- orthorhombic CN₂OS₂ (P2₁2₁2₁): LAK electron band mass 2.23 mₑ
- cubic MgYPdGa (F-43m): WC electronic DOS in a window of about ±0.2 eV centered on the Fermi energy 0.504 states/eV per atom, Fermi-surface average of vF 6.344 10⁵ m/s
- tetragonal NbAuAl₂ (P4/mmm), +1% (100) biaxial strain: r2SCAN frequency of the lowest Γ-point optical mode (negative values denote imaginary frequencies) 73.96 cm⁻¹
- rhombohedral SiCl₃ (R-3): HSE06+BSE lowest direct exciton binding energy 2.273 eV, lowest bright exciton energy 4.306 eV, RI at 589 nm (incl. excitons) 1.738
- tetragonal PoAl₂S₄ (I4/m): PBEsol total (electronic + ionic) dielectric constant 12.4
- orthorhombic InAl₃As₄ (Pmm2): PBEsol frequency of the lowest Γ-point optical mode (negative values denote imaginary frequencies) 58.42 cm⁻¹
- rhombohedral Pb₃Zn₂Te₅ (R3m): optB88-vdW formation energy per atom -0.48 eV atom⁻¹
- triclinic Zn₂Hg₂SeS₃ (P1): SevenNet-0 (machine-learned potential) volume per atom 24.2 Å³ per atom
- tetragonal MgYScCo₂ (I-4m2): r2SCAN (remark: without LO-TO splitting) highest-frequency Γ mode without LO–TO splitting 340 cm⁻¹
- tetragonal YPtAu₂ (P4/mmm): LAK electronic DOS in a window of about ±0.2 eV centered on the Fermi energy 0.583 states/eV per atom, Fermi-surface average of vF 5.535 10⁵ m/s
- orthorhombic strontium orthogermanate (Sr₂GeO₄) (Fddd): r2SCAN length of lattice vector a 6.574 angstrom, lattice constant b 10.46 angstrom, lattice parameter c 13.05 angstrom, ρ_calc 4.615 g cm⁻³, avg. NN distance rNN 1.970 angstrom
- monoclinic MgPbSn₄Se₃S₃ (P2/m): MACE-MPA-0 (machine-learned potential) formation energy per atom -0.56 eV atom⁻¹
- CaMg2H6 (P4/mmm), +2.4% biaxial strain in the (110) plane, other dimensions held: LDA E_strain 4.606 meV atom⁻¹, direction-averaged in-plane stress σip (positive for tension) 2.814 GPa
- GeSnO4 (Cmmm): r²SCAN+rVV10 volume per atom 10.6 Å³ per atom
- Mg3Y3RhSi2 (P-62m): optB86b-vdW calculated energy gap 0.00 eV
- cubic NbCoNiAl (F-43m), uniaxially strained by -1% along [111]: PBEsol+SOC net magnetic moment μ 0.20 μB/atom
- orthorhombic AsOF (Pna2₁), uniaxially strained by +1% along [001]: rVV10 (remark: doubtful: it relaxed to a cell whose proportions differ from the given one's by over 8%) E_strain 0.065 meV atom⁻¹, uniaxial normal stress (compression negative) 0.128 GPa
- tetragonal Mg₅Se₂Te₃ (I-4m2), uniaxially strained by -0.8% along [001]: LDA E_strain 0.070 meV atom⁻¹, uniaxial normal stress (compression negative) -0.170 GPa
- orthorhombic Ti₃Ta₂NbCu₃Ru₃ (Cmm2): r2SCAN ρ_calc 10.22 g cm⁻³, avg. NN distance rNN 2.623 angstrom, length of lattice vector a 4.324 angstrom, lattice constant b 12.97 angstrom, lattice parameter c 6.329 angstrom, avg. NN distance at the Cu site (8 neighbors) 2.679 angstrom
- tetragonal W₂TiB₂ (P4/mbm): PBEsol volume per atom 11.1 Å³ per atom
- orthorhombic AgAsSnS₄ (Imma): PBEsol polycrystalline shear modulus in the Voigt-Reuss-Hill approximation 21.05 GPa, Hill-averaged Young's modulus 57.54 GPa, Hill-averaged Poisson ratio 0.367, aggregate compressional wave velocity VP 4.601 km s⁻¹, vt (polycrystal) 2.109 km s⁻¹
- rhombohedral Ti₂Ge₅C₇ (R3m): HSE06 frequency of the lowest Γ-point optical mode (negative values denote imaginary frequencies) 57.53 cm⁻¹
- trigonal TaMoSi₄C₆ (P3m1): MACE-MPA-0 (machine-learned potential) formation energy per atom -0.01 eV atom⁻¹
- tetragonal iridium oxide (IrO₂) (P4₂/mnm), +1.12% [100]/[001] shear strain: MACE-MPA-0 (machine-learned potential) frequency of the lowest Γ-point optical mode (negative values denote imaginary frequencies) 132.1 cm⁻¹
- rhombohedral ZnAlInTiO₆ (R3): LDA+U total (electronic + ionic) dielectric constant 18.3
- SrPdSn2Si (I4mm): HSE06 volume per atom 23.3 Å³ per atom
- HfIr3 (Pm-3m), +1.5% shear strain between [001] and [110]: HISS calculated energy gap 0.00 eV
- cubic V₄FeW₃ (Im-3m): RPA@PBEsol (remark: doubtful: it includes the strain energy of another functional's geometry) formation energy per atom -0.06 eV atom⁻¹
- orthorhombic Ga₃Al₂P₃Sb₂ (Imm2), -3% (001) biaxial strain, out-of-plane dimension fixed: PBEsol frequency of the lowest Γ-point optical mode (negative values denote imaginary frequencies) 28.98 cm⁻¹
- hexagonal GaAlSe₂ (P-6m2): PET-OMAD-S+D3(BJ) (machine-learned potential) volume per atom 23.1 Å³ per atom
- PuCl3 (P63/m), +4.5% biaxial strain in the (0001) plane, other dimensions held: HSE06 net magnetic moment μ 1.25 μB/atom
- tetragonal YAl₂Ga₂ (I4/mmm): MACE-MPA-0 (machine-learned potential) volume per atom 19.5 Å³ per atom